Simulation summary

## diamond-cubic Ge (space group Fd-3m), Mn on Ge's site, at the measured lattice, charge -2, spin 5/2, about Td symmetry, nucleus: Mn with 4 Ge at 2.45 to 2.46 Å, part of the defect and with the most spin
DD-PBE0 on HSE06 geometries results
remark: transition-metal guests' couplings missed their lab check; the orbital term is left out, and may be large
isotropic hyperfine constant a of ⁵⁵Mn: -35.5 MHz
⁵⁵Mn dipolar HFC constant (A∥ − A_iso)/2: 0.00 MHz

## low quartz (SiO₂), defect pair of an aluminum-for-silicon substitution and a gallium-for-silicon substitution, charge -1, spin 1/2, about C1 symmetry, nucleus: Si with 4 O at 1.58 to 1.62 Å, 3.4 Å from the atom with the most spin
DD-PBE0 on HSE06 geometries results
local spin population from Voronoi analysis: 0.000 electrons

## magnesium cadmium telluride (Mg₃CdTe₄) (space group No. 215), chromium-for-magnesium substitution, ordered alloy, elemental reference states for all atomic chemical potentials
rev-vdW-DF2 with HSE06 band edges results
remark: not checked against measurements
energy of defect formation with the Fermi level at the gap centre: 2.63 eV
most stable charge state with the Fermi level at midgap: 0.00 e

## bare rutile SnO2(110), ligand transfer O* + NbF5 → O-NbF4* + F*, which hands F to a top Sn atom (originally bonded to 5 O), 1.29 nm² cell
r2SCAN+rVV10 results
remark: not checked against measurements; sensitive to the slab's thickness
adsorption energy before reaction (negative if bound): -2.58 eV

## nickel silicide (NiSi) (space group No. 62), MnP-type phase, cell edges b < a < c, uniaxial strain ⊥ (010), laterally clamped
DFT (r2SCAN) results
remark: not checked against measurements; not well converged with the k-mesh, so an early peak may not be real; in r2SCAN an instability sets in before the peak
σ_ideal (uniaxial strain, first true-stress peak): 37.0 GPa
critical engineering strain εc at peak tensile stress: 33.8 %
ideal strength σ_max normalised to the longitudinal elastic modulus: 0.153

## reaction Mo((CH3)3CN)2(N(CH3)2)2* → Mo(CH3C(CH2)(CH3)N)((CH3)3CN)(N(CH3)2)2* + H* on Si-terminated tetragonal MoSi2(112) precovered with 4.8 Cl per nm², slab area 1.65 × 10⁻¹⁴ cm² per cell
RPBE//rev-vdW-DF2 results
remark: the surface itself rearranges; the layer rearranges into a higher form than its reference, and a lower one may exist; the reactant is unbound in this method, so this means little
reaction barrier measured from the adsorbed reactant: 2.50 eV

## H-covered Si(001)-2×1, reaction GeH3SiH3(g) + H* → GeH3* + SiH4(g) (exchange with a surface group; the molecule's Ge atom gives one of its own H atoms to the leaving group, and takes the surface's) at a surface Ge atom next to Si, 2.36 nm² cell
r2SCAN+rVV10 results
Δμz per cell (z outward, surface after the step minus surface before, any gaseous product removed): 0.02 e Å

## hydroxylated m-HfO₂(1̄11) with terminal and bridging OH coverages of 2.3 and 2.3 nm⁻², Cl atom (bonded to W) of intact adsorbed WCl6, adsorbed at an areal density of 0.76/nm²
HSE06 ΔSCF on r2SCAN+rVV10 geometries results
remark: its lab check passed, but had no case like this; at best metastable, as a reacted form is lower; a bond of the surface opens; less sure, as electrons probably drifted into a level that the hole pulls down
Cl 2p3/2 core ionization energy (relative to the vacuum level of the surface with no adsorbate, calibrated using one experimental peak): 203.72 eV